Crystal	System	Functional	Remark	Result
amorphous SiO2 with 4.1 OH per nm²	band of the O-H stretch of weakly hydrogen-bonded OH bonded to Si (one mode per cell) at the reacting site before the step O-H* + HfCl4 → O-HfCl3* + HCl, 1.5 nm² cell	r²SCAN+rVV10	such values missed their lab check in r2SCAN+rVV10; one small patch, and a learned potential made the glass	harmonic wavenumber 3739 cm-1; harmonic wavenumber with D in place of H 2722 cm-1
Si(110) slab with H atoms on the remaining surface sites	band of the Si-H stretch of SiH bonded to three Si (2 modes per cell) at the reacting site before the step Si2H5* → SiH* + SiH4(g) (at two bonded surface atoms (Si-Si2H5 and Si-H)), 1.3 nm² cell	PBEsol	-	harmonic wavenumber (intensity-weighted mean) 2087 cm-1